| crystal | symmetry | theory | V/N [Å³ per atom] |
|---|---|---|---|
| GdAu3O6 | I41/a | r2SCAN | 14 |
| Hg3V2O6 | C2/m | r2SCAN | 17 |
| BeTaBO5 | P4/nmm | r2SCAN | 10 |
| PbY2Mn3Te14 | P4mm | r²SCAN+rVV10 | 31 |
| Zn3FeB6O13 | Cm | r²SCAN+U | 9 |
| Ba3MgTe2S3 | P-62m | r²SCAN+rVV10 | 30 |
| K2WOF6 | Cm | r²SCAN+U+rVV10 | 18 |
| BiCuTe2 | R3m | r2SCAN | 30 |
| LaYIn2Bi4 | Pm | r²SCAN+rVV10 | 30 |
| NaYAg3Sc3S8 | R-3m | r2SCAN | 20 |
| Ca2CdBi2 | Pm | r²SCAN+rVV10 | 31 |
| OsN3F2 | P-1 | r²SCAN+rVV10 | 15 |